SiHMe3 adsorbed on bare GaN(10-10), coverage 1.01 per nm², intact; r²SCAN+rVV10 (remark: at best metastable, as a reacted form is lower in r2SCAN+rVV10); shortest interfacial H-Ga bond, adsorbate H to substrate Ga 1.83 angstrom; largest change in silicon-hydrogen bond length on adsorption 0.042 angstrom; largest change in silicon-carbon bond length on adsorption -0.015 angstrom